| formula | space group | system | theory | remark | ΔH_f [eV/atom] |
|---|---|---|---|---|---|
| Hf3ZrO8 | P-4m2 | - | DFT (LDA) | - | -4.0 |
| TeSnO4 | Cmmm, no. 65 | - | SevenNet-0 (machine-learned potential) | - | -1.3 |
| Cd3AsSb | Pm-3m, no. 221 | - | SevenNet-0 (machine-learned potential) | - | 0.2 |
| GaAlNSb | P3m1, no. 156 | - | SevenNet-l3i5 (machine-learned potential) | - | 0.0 |
| GaAl2N3 | Cm | Cm order with 39% unlike pairs | DFT-PBEsol | - | -1.2 |
| Pb2SnTiO6 | P4mm | - | DFT-PBEsol | doubtful: it includes the strain energy of another functional's geometry | -1.9 |
| RuNiAl2 | P4/mmm, no. 123 | - | DFT-PBE | - | -0.7 |
| ZrNiAl | P-62m, no. 189 | - | PET-OMat-S (machine-learned potential) | - | -0.7 |
| SiGe | Cm | - | DFT-PBEsol | - | 0.0 |
| Ti3Cu | Pm-3n | - | WC | - | -0.1 |
| PbCr2SiO6 | P4mm | - | DFT-r2SCAN | doubtful: it includes the strain energy of another functional's geometry | -1.6 |
| Co2NiAl3 | P-3m1 | - | TPSS | doubtful: it includes the strain energy of another functional's geometry | -0.6 |
| ZnSnO2 | - | 2D sheet | PBE+D3(BJ) | - | -1.1 |
| AlB5N6 | Amm2, no. 38 | - | PET-OMat-S+D3(BJ) (machine-learned potential) | - | -1.1 |
| WTiMo2Se8 | Pmm2, no. 25 | - | rev-vdW-DF2 | - | -0.7 |
| Sc4AsN3 | Cm, no. 8 | - | DFT-r2SCAN | - | -1.6 |